Computed values

At the r²SCAN+rVV10 level, the reaction Si-O + H2 → Si-H + H-O of one molecule with one Si-O bond in Si4O5N2 (amorphous) (at one 1.69 Å bond picked for a low transition state, with the attacked Si bonded to 3 N and 1 O, and the leaving O to 2 Si at an angle of 94° to the bond, with the molecule beside it, before it reacts) (remark: a learned potential made the glass) shows a Bader charge on Si at the site of attack of 3.09 e, an AIM charge on the departing oxygen atom of -1.61 e, a QTAIM charge of the molecule's attacking H atom of 0.02 e and a transferred-H Bader charge of -0.01 e.
According to r²SCAN+rVV10, the reaction Si-N + HCl → Si-Cl + H-N of one molecule with one Si-N bond in silicon-rich hydrogenated amorphous silicon nitride (SiN:H) with 13% H (modelled as Si52N56H16) (at one 1.76 Å bond picked for a low product, with the attacked Si bonded to 1 H, 2 N and 1 Si, and the leaving N to 3 Si at angles of 119° and 125° to the bond, before the molecule comes) (remark: the glass is a bond-switching model) has a Bader charge on Si at the site of attack of 2.19 e and an AIM charge on the departing nitrogen atom of -2.31 e.
According to r²SCAN+rVV10, the reaction Si-Si + CH3OH → Si-OCH3 + H-Si of one molecule with one Si-Si bond in a-Si:H with C_H = 10 at.% (simulation cell: H12Si108) (at one 2.43 Å bond picked for a low product, with the attacked Si bonded to 4 Si, and the leaving Si to 4 Si at angles of 62°, 91° and 119° to the bond, before the molecule comes) (remark: a learned potential made the glass) has a Bader charge on Si at the site of attack of -0.12 e and an AIM charge on the departing silicon atom of -0.11 e.
At the r²SCAN+rVV10 level, the reaction Si-O + H2S → Si-SH + H-O of one molecule with one Si-O bond in organosilicate glass (SiCOH) with one methyl group to each Si (modelled as Si22C22O33H66) (at one 1.61 Å bond picked as typical, with the attacked Si bonded to 3 O and 1 C, and the leaving O to 2 Si at an angle of 149° to the bond, at the transition state) (remark: the glass is a bond-switching model; a higher saddle may lie on the way) shows a Bader charge on Si at the site of attack of 2.99 e, an AIM charge on the departing oxygen atom of -1.50 e, a Bader charge on the S atom of the molecule of -0.58 e and a transferred-H Bader charge of 0.65 e.